formula & space group & theory & HSE06 band gap volume deformation potential [eV] & HSE06 volume deformation potential of the minimum direct band gap [eV] \\
\hline
KIn3S4 & I422 & HSE06 under pressure (with r2SCAN+rVV10's cells and pressures) & 4.79 & 5.31 \\